hydroxylated α-cristobalite SiO2(101) with 4.9 single silanols per nm², reaction O-H* + HfCp(NMe2)3 → O-Hf(NMe2)3* + CpH (first ligand exchange), 1.63 nm² surface cell / HSE06-D3(BJ)//r2SCAN+rVV10 (remark: not checked against measurements; includes a rearrangement after desorption; other bonds change too) / energy required to desorb the gaseous product -0.58 eV
a-HfO2 surface, F surface density 6.7 nm⁻², etch step *HfF5 + *O + HF(g) + H2O(g) → *HfF5-F + *O-H + H2O(g) (HF splitting its H-F bond over HfF5 and O, with H2O as the proton's relay), at a site where one Hf atom starts bonded to F at 1.89, F at 2.06, F at 2.09, F at 2.15, F at 2.16, O at 1.96 Å, 1.19 nm² cell / rev-vdW-DF2//r2SCAN+rVV10 (remark: not checked against measurements; a better way to the gas may need less; one patch of a glass that a learned potential made; one site of one small amorphous model; the surface is metastable, as it has a lower form) / E_des(product) 0.95 eV
otherwise unpassivated Si(001)-(2×1), reaction GeH2* → Ge* + H2(g) (elimination from an adsorbed fragment; the group's H leaves with one of its own H atoms) bridging neighbouring atoms of two dimers in one row (Si and Si), 2.36 nm² surface cell / HSE06-D3(BJ)//r2SCAN+rVV10 (remark: not checked against measurements; a state with two lone dangling bonds may have a lower, spin-polarized form; includes a rearrangement after desorption) / energy required to desorb the gaseous product -0.52 eV